Crystal; System; Functional; Remark; Activation barrier (from the start of the path) [eV]; Overall kinetic barrier (largest E_later − E_earlier over all pairs of states, counting desorption) [eV]
β-Si3N4(0001) with 6.0 NH2 and 6.0 NH per nm²; "reaction N-SiH2(NEt2)* + H → N-SiH(NEt2)* + H2 (hydrogen abstraction by a radical; following N-H* + SiH2(NEt2)2 → N-SiH2(NEt2)* + HNEt2; the grafted Si is bonded to one NH of the surface), 1.50 nm² cell"; r2SCAN+rVV10; "not checked against measurements; no saddle was found"; 0.00; 0.06